Simulation summary

| Crystal | System | Method | Remark | Result |
|---|---|---|---|---|
| gaseous GeMe3(NEt2) | name: (diethylamino)trimethylgermane | B2GP-PLYP-D3(BJ)//ωB97X-D3(BJ) | not checked against measurements | vertical ionization energy 7.50 eV; adiabatic ionisation energy 7.05 eV |
| gaseous SiCl(OMe)2 | name: chlorodimethoxosilicon | r2SCAN-D4//ωB97X-D3(BJ) | not checked against measurements | vertical ionization energy 8.15 eV; adiabatic ionisation energy 6.81 eV; vertical electron affinity (VEA) 0.79 eV; adiabatic electron affinity (AEA) 1.82 eV; anion VDE 2.73 eV |